Simulation summary

YSc₆Zr₃ (P2₁/m) / r2SCAN meta-GGA / NN Sc–Zr separation 3.02 Å / minimum Sc–Sc interatomic distance 3.13 Å / NN Y–Sc separation 3.14 Å / minimum Zr–Zr interatomic distance 3.17 Å
La4Co3RuSi4 (P-4m2) / r2SCAN meta-GGA / NN Co–Si separation 2.34 Å / NN Ru–Si separation 2.37 Å / NN La–Co separation 3.03 Å
ZrAsSe (P4/nmm) / r2SCAN meta-GGA / minimum As–As interatomic distance 2.72 Å / NN Zr–As separation 2.82 Å / NN Zr–Se separation 2.88 Å
Fr₂ZrTe₃ (Cmcm) / r²SCAN+rVV10 / NN Zr–Te separation 2.71 Å / NN Fr–Te separation 3.86 Å
C4H5N3O5 (P-1) / r²SCAN+rVV10 / NN H–O separation 0.97 Å / NN H–N separation 1.03 Å / NN C–H separation 1.08 Å / NN C–O separation 1.22 Å / NN O–N separation 1.23 Å / NN C–N separation 1.32 Å
Ba₈La (I4/mmm) / r2SCAN meta-GGA / NN Ba–La separation 4.31 Å / minimum Ba–Ba interatomic distance 4.34 Å
CrNi15Sn4 (P4/mmm) / r2SCAN meta-GGA / NN Cr–Ni separation 2.47 Å / minimum Ni–Ni interatomic distance 2.47 Å / NN Ni–Sn separation 2.59 Å
Nd3Ti4O12 (Pnma) / r²SCAN+U / NN Ti–O separation 1.83 Å / NN Nd–O separation 2.35 Å
Yb₅Co₄Ge₁₀ (P4/mbm) / r2SCAN meta-GGA / NN Co–Ge separation 2.32 Å / NN Yb–Ge separation 2.83 Å
LaCo2B2N (I4/mmm) / r2SCAN meta-GGA / NN B–N separation 1.49 Å / NN Co–B separation 2.08 Å / NN La–N separation 2.59 Å
LiTh₂Ir₄Si₃ (P4̄m2) / r2SCAN meta-GGA / NN Ir–Si separation 2.38 Å / NN Li–Ir separation 2.50 Å / NN Th–Ir separation 3.09 Å
YBeF₅ (C2/c) / r2SCAN meta-GGA / NN Be–F separation 1.54 Å / NN Y–F separation 2.17 Å